| Formula | Space group | Case | Method | Remark | Result |
|---|---|---|---|---|---|
| cubic Al | Fm-3m | unsupported nanowire of diameter 1.51 nm with its axis along [100], made, 45 atoms/cell | r2SCAN | - | average bond length change upon relaxation from the ideal cut -0.7 %; maximum internuclear distance across the wire 14.0 Å |
| Si(111):F with one F per top Si | - | etch step (*Si)3Si• + CHF3(g) → (*Si)3SiF + CHF2(g) (the dangling bond taking F from CHF3), periodic surface cell, 1.15 nm² in area | r²SCAN+rVV10 | not checked against measurements | binding energy of the reactant on the surface before reaction (negative if bound) -0.23 eV; ΔE_r from isolated reactants to desorbed products -0.29 eV; reaction energy with products still adsorbed, relative to the separated reactants -0.43 eV; energy change on desorption of the gaseous product 0.14 eV |
| antipolar orthorhombic (Pbca) ZrO2 with Ce on 6.25% of the cation sites | - | clamped to the polar phase's (001) plane at -3% biaxial strain, in its own lowest orientation, one quasi-random Zr30Ce2O64 cell | LDA | not checked against measurements | shortest pseudocubic lattice parameter 4.892 Å; b_pc (a_pc ≤ b_pc ≤ c_pc) 5.072 Å; longest edge of the pseudocubic cell 5.277 Å |
| AlN in the NaCl (B1) structure containing 12.5% zinc and 12.5% zirconium on the metal sites | - | fully relaxed, single Al36Zn6Zr6N48 SQS | r²SCAN+rVV10 | - | effective CN of N 5.7; average bond length l_av of N 2.069 Å |